Calculated properties

cobalt metal [Fm-3m, No. 225], foreign In atom on the (111) crystal face, unreconstructed, with the B step (close-packed, with a triangular microfacet), on the vicinal (332) surface with terraces 11.3 Å wide, one In per 7.3 Å of step, with In as an adatom on the terrace, in an fcc hollow by PBEsol => In magnetic moment 0.1 μ_B
gaseous SiHF3, name: trifluorosilane by binary-encounter-Bethe (BEB) theory on G0W0 levels//ωB97X-D3(BJ) (remark: this method missed its lab check) => total electron ionization (EI) cross-section maximum 5.96 Å²
a bilayer of boron phosphide on WSSe (S-W-Se from the bottom) in AbA Cb stacking, sites lettered from the bottom, anions in capitals, strained to a common lattice by rev-vdW-DF2 (remark: not checked against measurements; sensitive to the choice of valence shells) => E − E(AbA Ba) -23.52 meV per unit cell, spacing of the atomic planes bounding the van der Waals gap 3.386 Å
the reaction CH3CH2CH2* → CH3CH2CH* + H* on Si/Ti-terminated Ti5Si3(0001) by optB88-vdW//rev-vdW-DF2 (remark: not checked against measurements; the program warned about an electronic state) => ΔE_rxn (species adsorbed separately) -0.71 eV
aqueous [Fe(C7H4O3)(H2O)4]⁺, octahedral, sextet, ligand bound by 1 carboxyl O and 1 phenolic O; ligand, in any protonation state: salicylate by B3LYP-D4/C-PCM with 12 explicit outer waters => mean Fe–O bond length to the ligand's phenol group 1.907 Å, average Fe–O(carboxyl) bond length 1.966 Å, mean Fe–O(aqua) distance 2.095 Å, number of solute–outer water hydrogen bonds with the solute as donor 8, number of solute–outer water hydrogen bonds with the solute as acceptor 4
non-crystalline GeSe2, one CH4 molecule, at one cell's lowest site, centred 3.43 Å from the nearest atom of the undisturbed glass, closest contact H to Se 2.87 Å by r2SCAN+rVV10 (remark: not checked against measurements; a learned potential made the glass) => solution energy (relative to the free gas, negative if bound) -0.21 eV, change in zero-point energy on dissolution 0.04 eV
amorphous mixed oxide of indium, gallium and zinc in the atomic proportions 3:2:1, Ga atom (bonded to 5 O; 2.65 Å from the defect) at an O vacancy (charge 0; the missing O was bonded to 1 In, 2 Ga and 1 Zn; nearest metals In at 1.6 Å, Ga at 1.6 Å, Ga at 2.7 Å, Zn at 3.1 Å and Ga at 3.2 Å) by HSE06 on r2SCAN geometries (remark: such values missed their lab check; a learned potential made the glass; the structure isn't a minimum in HSE06) => ⁷¹Ga QCC (C_Q) 28.2 MHz
amorphous In-Zn oxide (In:Zn = 5:1), In atom (bonded to 5 O; to 4 O without the defect; 2.85 Å from the defect) at an O vacancy (charge +2; the missing O was bonded to 4 In; nearest metals In at 2.3 Å, In at 2.7 Å, In at 2.7 Å, In at 2.9 Å and In at 3.5 Å) by LAK on r2SCAN geometries (remark: such values missed their lab check, which had only other elements; a learned potential made the glass; includes a lasting rearrangement of the glass; the sign means little, as η is near 1) => ¹¹⁵In C_Q -214 MHz
amorphous GaZnO_x (Ga/Zn = 5/1), O atom (neighbours Ga at 1.95 Å (which has 5 O), Ga at 1.97 Å (5 O), Ga at 2.09 Å (5 O), Zn at 2.21 Å (5 O)), defect-free, quenched sample 1, 1 eV broadening, energy scale calibrated to ZnO's measured peak by r2SCAN with a full core hole (remark: not checked against measurements; a learned potential made the glass) => O K-edge σ_abs at peak 1 of 2 1.20 Mb, absolute height of the 2nd of 2 peaks in the oxygen K-edge absorption spectrum 0.85 Mb
zirconium(III) nitride [Fm-3m, No. 225], Sc at the Zr position (ScZr) by RPBE on r2SCAN geometries (remark: not checked against measurements) => solution energy of Sc relative to bulk Sc and bulk Zr -0.54 eV
decomposition of SiCl2N(C(CH3)(NCH(CH3)2))(CH(CH3)2)* to iPr-amd* and SiCl2* on the Ni/Si termination of NiSi(010) (b < a < c axis convention), iPr-amd: N,N'-diisopropylacetamidinate by r2SCAN+rVV10//rev-vdW-DF2 (remark: the same calculation in rev-vdW-DF2 missed its lab check; the surface itself rearranges) => activation energy from the adsorbed reactant 0.64 eV
clean Cu(111), reaction F* + SiMe3* → SiMe3F (ligand's removal by a reducing agent's fragment; following SiMe3F → SiMe3* + F*; the grafted Si is bonded to three Cu of the surface), 0.88 nm² cell by transition-state theory on RPBE//r2SCAN+rVV10 (remark: not checked against measurements) => log₁₀ of the first-order rate constant for barrier crossing at 100 °C, in s⁻¹ 5.0, log₁₀ of the first-order rate constant for barrier crossing at 200 °C, in s⁻¹ 6.8, log₁₀ of the first-order rate constant for barrier crossing at 300 °C, in s⁻¹ 7.9, log₁₀ of the first-order rate constant for barrier crossing at 400 °C, in s⁻¹ 8.7
metal-ferroelectric-metal stack of (001)-oriented P4mm KNbO3 and Rh(001) electrodes at zero bias, 16 cation planes thick, ending in NbO2 below and KO above, fcc Rh strained to fit the film, abrupt single-domain model, polarized toward the top interface, reached by spontaneous reversal from the opposite polarity by spin-polarized r2SCAN+rVV10 on geometries relaxed without spin (remark: the same calculation in HSE06 missed its lab check; a band edge is near the Fermi level in r2SCAN+rVV10, so carriers may spill into the film) => electron barrier height for polarization directed away from the interface 0.21 eV, E_C − E_F at the interface that the polarisation points towards 0.09 eV, φ_Bp at the interface where P points from the electrode into the film 1.78 eV, depth of the valence-band maximum below the electrode Fermi level (P toward the interface) 1.89 eV
gas-phase dissociative ionization e⁻ + VH(OEt)3 → V(OEt)3 + H⁺ + 2 e⁻ by ωB97M-V//ωB97X-D3(BJ) (remark: not checked against measurements) => E_th (thermochemical, 0 K) 15.59 eV
bare RuAl(110) surface, ordered monolayer of the thiol C2H6S (R-SH → RS* + ½ H2, R = ethyl), 5.32 molecules per nm², 2 per cell by rev-vdW-DF2 (remark: this kind of calculation missed its lab check; r2SCAN+rVV10's magnetism here may be an artefact; such changes were mostly too negative) => work function change upon coating -1.38 eV
monoclinic gallia, Re at the Ga position (ReGa), on the Ga site with 6 O neighbours at a mean 2.00 Å, net spin 2 μB at charge +2 and 3 μB at charge +1 by r2SCAN (remark: the host also self-traps holes; such energies were too low in their lab check) => vertical emission energy for radiative hole capture at charge state +1 0.27 eV, E_opt (vertical), hole photoionization to the valence band from charge +2 2.06 eV
a Si vacancy near the interface of nitrided SiO2 on the polar faces of 4H-SiC, 0.6 Å into the 4H-SiC from interface 1, the Si face, (0001), of 4H-SiC against nitrided SiO2, at a site bonded to 3 C + 1 N, Fermi level at the VBM of 4H-SiC, against Si by r2SCAN (remark: one site in one model; a broken-symmetry spin state; not checked against measurements) => defect formation energy E_f for q = -1 8.95 eV
monoclinic zirconium oxide [P21/c, No. 14], Ti at the Zr position (TiZr), net spin 2 μB at charge +2 and 1 μB at charge +1 by DD-r2SCAN (remark: the same atoms are lower as another defect; such values missed their lab check) => photon energy of vertical emission on electron capture at charge +2, if radiative 4.01 eV
RhCl(CO)2* + Al* → Rh(CO)2* + AlCl* on Rh(211) predosed to 5.6 Al per nm², 1.07 nm² cell by r2SCAN+rVV10//rev-vdW-DF2 (remark: the same calculation in rev-vdW-DF2 missed its lab check on clean surfaces' barriers; the slab's lower magnetic state isn't used) => difference in gas-referenced transition-state energy between the covered and clean surfaces (covered − clean) 0.78 eV
gas-phase reaction Ti(N(CH3)2)4 + Si(NH2)4 → Ti(N(CH3)2)3(NH2) + Si(NH2)3(N(CH3)2), second reactant: a molecular model of an amino group; surface modeled: silicon nitride by ωB97X-D3(BJ) => Ti-N bond length in the first product (bond formed by the reaction) 1.93 Å, Mayer bond index for the Ti-N bond formed in the first product 1.04, partial atomic charge (Hirshfeld) on Ti in product 1 0.51 e, length of the new silicon–nitrogen bond in the second reaction product 1.72 Å, Mayer bond order between the newly bonded Si and N atoms in the second product 1.11, Hirshfeld partial charge q(Si) in the second product 0.47 e
H interstitial in an amorphous In-Si mixed oxide (In:Si = 5:1 by moles of metal), 155-atom sample no. 2 by r2SCAN + transition-state theory (remark: a learned potential made the glass; not checked against measurements) => ratio of proton to deuteron diffusion coefficients at 100 °C 1.4, ratio of proton to deuteron diffusion coefficients at 200 °C 1.3, ratio of proton to deuteron diffusion coefficients at 300 °C 1.3, ratio of proton to deuteron diffusion coefficients at 400 °C 1.2
a shorted capacitor of polar (Pca21) ZrO2 (001) between Ti-ended TiN(111) electrodes, 8 cation planes thick, rock-salt TiN strained to fit the film, abrupt single-domain model, polarization counted from cubic fluorite, with 1/2 O added and 1/2 H added for each outermost cation at its top interface, polarized toward the top interface by RPBE on r2SCAN+rVV10 geometries (remark: not checked against measurements; a band edge is near the Fermi level in r2SCAN+rVV10, so carriers may spill into the film in the reference capacitor; electrons in the film probably pin an interface's barrier in the reference capacitor) => Φ_n(top interface) − Φ_n(stoichiometric top interface) 0.38 eV
reaction Hf(NH3)CpCl3* → HfCpCl3* + NH3* on Hf/N-terminated HfN(100) by harmonic transition-state theory on optB88-vdW//rev-vdW-DF2 (remark: the same calculation in rev-vdW-DF2 missed its lab check on barriers; an adsorbate's ring lies on the surface, and has nearly left its metal; the barrier may be far too high, as the path may not begin at the reactant's lowest pose) => log₁₀ of the forward rate constant k_f (s⁻¹) at 200 °C 1.5, log₁₀ of the forward rate constant k_f (s⁻¹) at 300 °C 3.5, log₁₀ of the forward rate constant k_f (s⁻¹) at 400 °C 4.9
zb-AlN:In,Y with In on 8.33% and Y on 8.33% of cation sites, stress-free, one quasi-random Al40In4Y4N48 cell by r2SCAN+rVV10 => mean q_B(Al) 2.49 e, mean q_B(Y) 1.95 e, mean q_B(In) 1.48 e, mean q_B(N) -2.36 e
amorphous InGaZnO4 (a-InGaZnO4), O atom (bonded to 1 In, 1 Ga and 1 Zn; to 2 In, 1 Ga and 1 Zn without the defect; 2.81 Å from the defect) at an O vacancy (charge +2; the missing O was bonded to 3 In; nearest metals In at 2.1 Å, In at 2.2 Å, In at 2.4 Å, Ga at 3.2 Å and In at 3.3 Å) by LAK on r2SCAN geometries (remark: such values missed their lab check; a learned potential made the glass; the sign means little, as η is near 1) => ¹⁷O quadrupolar coupling constant C_Q -3.42 MHz
cubic diamond (carbon), Pd substitutional (PdC), charge +1, spin 1/2, about C3v symmetry, nucleus: C with 4 C at 1.49 to 1.56 Å and 1 Pd at 2.51 Å, 1.49 Å from the atom with the most spin, mean of 3 alike by r2SCAN on HSE06 geometries (remark: in a test radical the isotropic part was over 25% off the all-electron value) => carbon-13 contact hyperfine coupling -19.9 MHz, axial component b of the carbon-13 hyperfine tensor (A∥ = a + 2b) 0.99 MHz
the aqueous cleavage of the Ga-O bond of GaCl2(H2O)-OGa(OH)2(H2O) (a cluster model of Ga2O3) by OH⁻, 3 further explicit waters, etchant at 1 mol/L, hydrolysis by LC-ωPBE-D3(BJ)/SMD//B3LYP-D4 (remark: this method missed its lab check; the metal has fewer neighbors than in many solids, so may react far more easily than its film; the metal may hold too few waters; ωB97M-V's barriers on metals are below measured ones; forms with a further bridge, which can be much lower, were left out) => Gibbs free energy barrier at 25 °C (largest rise from the reactants or any preceding minimum) 32.1 kJ mol⁻¹, per-bond log10 TST rate (rate in s⁻¹) for 1 M etchant at T = 25 °C 7.2
4H-carborundum, Pt interstitial (Pt_i), 4H polytype, charge -1, spin 1/2, about C1 symmetry, nucleus: C with 4 Si at 1.81 to 1.89 Å, 1.81 Å from the atom with the most spin by HSE06 => carbon-13 contact hyperfine coupling 31.1 MHz, axial component b of the carbon-13 hyperfine tensor (A∥ = a + 2b) 4.23 MHz, atomic spin population (Voronoi partitioning) 0.045 electrons, net s-electron spin within the atom's projector augmented-wave sphere 0.005 electrons, site-projected net spin of p character (PAW sphere) 0.018 electrons
iridium [Fm-3m, No. 225], Re randomly substituted for Ir, 2.9 per 100 lattice sites by PBEsol => rms displacement u_rms of atoms from their lattice sites 0.01 Å, peak principal strain w.r.t. the perfect crystal of equal volume, any cell, error up to 2 percentage points 0.1 %
the reaction WF6* → WF5* + F* on Si-terminated tetragonal WSi2(112) precovered with 14.5 F per nm², 1.24 nm² cell by harmonic transition-state theory on RPBE//rev-vdW-DF2 (remark: the barrier may be too high, as the path starts above the reactants' lowest state; the surface itself rearranges; counts from the reactant's rearranged layer; the top may be too high, as its layer is in a higher form than the reactant's; may include a further rebuilding of the surface; no saddle, and the path may rise further; may be too fast, as any rise to the separated fragments isn't counted) => log10 of the unblocked reaction probability per gas-surface encounter at 300 °C (no blocking by the layer) -13.6
the product complex of the gas-phase ligand exchange WOF4 + Al(C2H5)3 → WO(C2H5)F3 + Al(C2H5)2F, singlet by ωB97X-D3(BJ) => tungsten–fluorine distance for the bond that the reaction cleaves 2.21 Å, W-F MBO (bond broken on reaction) 0.31, aluminum–carbon distance for the bond that the reaction cleaves 3.45 Å, Al-C MBO (bond broken on reaction) 0.00, separation of the tungsten and carbon atoms between which the reaction forms a bond 2.12 Å, Mayer bond order of the new W–C bond made by the reaction 1.12
elemental tantalum [Im-3m, No. 229], Ni randomly substituted for Ta, 12.0 per 100 lattice sites, atoms at rest, averaged over directions by r2SCAN + Kubo-Greenwood on PBEsol geometries => residual electrical resistivity 52.5 micro-ohm cm, ρ_res/c (c = defect concentration) 4.4 μΩ cm per % of sites